PBEsol ΔSCF on r2SCAN+rVV10 geometries gives a V atom (in Cl3HOV; bonded to O and 3 Cl, and to O of the surface) of the adsorbed product of the step O-H* + VOCl3 → O-VCl3(OH)* on (101) surface of α-cristobalite SiO2 with a single-silanol density of 4.9 nm⁻² (surface concentration Γ = 0.61 nm⁻²) (remark: its lab check passed, but had no case like this; its calibration, in a metal, may not carry over; the product may have lower forms; less sure, as electrons probably drifted into a level that the hole pulls down; less sure for a transition metal in a compound) a V 2p3/2 core-level binding energy (CLBE, from the surface's pre-adsorption vacuum level, aligned to one measured peak) of 523.29 eV.